First-principles data

[r2SCAN+rVV10] cubic Rb₃Bi: bulk modulus K = 12 GPa
[DFT-r2SCAN] Sr₄LaIn₅ (P4/mmm, No. 123): bulk modulus K = 34 GPa
[DFT-r2SCAN] Ba₂Sr₃Ge₃Si₄ (P6̄2m, No. 189): bulk modulus K = 47 GPa
[DFT-r2SCAN] La₃Pt₂ (R3̄, No. 148): bulk modulus K = 64 GPa